DFT results

Compound	Case	Functional	Remark	Harmonic wavenumber [1/cm]	Harmonic band position after H → D exchange [1/cm]
OH-covered monoclinic HfO$_2$(-111) (2.3 terminal OH nm⁻², 2.3 bridging OH nm⁻²)	band of the antisymmetric Hf-O stretch of O bonded to three Hf (mixed with the skeletal bend at Hf bonded to Cl and six O; one mode per cell) at the reacting site before the step O-H* + O-HfCl3* → (O)2HfCl2* + HCl (earlier: HfCl4 binds at O-H and loses Cl as HCl), simulation cell of 1.3 nm²	r²SCAN+rVV10	such values missed their lab check in r2SCAN+rVV10	668	681